Calculated properties

formula & symmetry & system & functional & remark & result \\
\hline
tetragonal Pb₆Si₃C & I4̄m2, no. 119 & - & TM & doubtful & density of states within about 0.2 eV of the Fermi level 0.438 states/eV per atom \\
TaMo8 & I4/mmm & - & TASK & doubtful: the k-mesh, or the interpolation on it, may be too coarse & density of states within about 0.2 eV of the Fermi level 0.499 states/eV per atom \\
tetragonal BiAuPd₅ & P4/mmm, no. 123 & - & MS-PBEl & - & density of states within about 0.2 eV of the Fermi level 0.676 states/eV per atom \\
tetragonal MoCo₆Nb & P4/mmm, no. 123 & - & LDA & - & density of states within about 0.2 eV of the Fermi level 1.193 states/eV per atom; spin polarisation near the Fermi level -5.63 %; largest spin moment on one atom 0.745 μB \\
monoclinic AuCuNiSr & Pm, no. 6 & -0.5% biaxial strain parallel to (100) & HSE06 & - & density of states within about 0.2 eV of the Fermi level 0.277 states/eV per atom \\
Ba2Pt3CuSn4 & P-4m2 & at 1.5 GPa & PBEsol & - & density of states within about 0.2 eV of the Fermi level 0.500 states/eV per atom \\
tetragonal Co₂Y₂LaB₂O₃ & I4/mmm, no. 139 & - & r2SCAN & - & density of states within about 0.2 eV of the Fermi level 0.286 states/eV per atom \\
orthorhombic Fe₆NiCo & Cmmm, no. 65 & - & PBEsol & - & density of states within about 0.2 eV of the Fermi level 1.005 states/eV per atom; spin polarisation near the Fermi level -5.13 %; largest spin moment on one atom 2.445 μB \\